Computed values

Calculations on Y5Te (P4/mmm) with WC (remark: doubtful: it includes the strain energy of another functional's geometry) yield an enthalpy of formation of -0.38 eV atom⁻¹.
Calculations on GaAl2N3 (Cmc21) (on the lattice of InAl2N3) with r2SCAN meta-GGA yield a mean nearest-neighbour (NN) spacing of 1.962 Å and a ⟨d⟩ from the Ga site to its 4 NNs of 2.025 Å.
Calculations on SrNi2As2 (I4/mmm) (-1.5% biaxial strain in the (100) plane) with DFT (PBEsol) yield a softest optical mode frequency at q = 0 (negative if unstable) of -29.22 1/cm.
Calculations on Ba3AlO4F (I4/mcm) with DFT (PBEsol) yield a softest optical mode frequency at q = 0 (negative if unstable) of 35.74 1/cm, a mean electronic dielectric constant ε∞ of 3.833, a directionally averaged long-wavelength refractive index of 1.958 and a Δn (ne − no) of -0.014.
Calculations on AuPS2 (Cm) with DFT-LDA yield a computed Eg (direct) of 0.719 eV.
With RPA@r2SCAN, we obtain for Al2Au2ZrHf (Amm2) (remark: doubtful: the cell and its end members may not have kept one structure) a formation energy referenced to the P-6m2 phases of ZrAuAl and HfAuAl of -9.597 meV per atom.
Calculations on TlSbTeO6 (P312) (+2% biaxial strain in the (0001) plane) with r2SCAN meta-GGA yield a strain energy of 9.900 meV per atom and a mean in-plane normal stress in the tension-positive convention of 4.677 GPa.
Calculations on V3Se2 (I4/mmm) with DFT-LDA yield an electronic DOS in a window of about ±0.4 eV centered on the Fermi energy of 0.811 states/eV per atom.
With DFT (PBEsol), we obtain for ScY3O6 (R-3) (+1% uniaxial strain along [11-20]) a computed E_gap of 4.57 eV.
With PET-OMat-S (machine-learned potential), we obtain for Sn2AgNi2 (P3m1) an enthalpy of formation of -0.15 eV atom⁻¹.
With r2SCAN meta-GGA, we obtain for β-HfMo2O8 (C2/c) (-1.5% uniaxial strain along [100]) (remark: without LO-TO splitting) an ω_max(Γ) of 1029 1/cm.
Calculations on EuMn2P2 (P-3m1) (on the lattice of EuMn2As2) with PET-OMat-S (machine-learned potential) yield a softest optical mode frequency at q = 0 (negative if unstable) of 102.5 1/cm.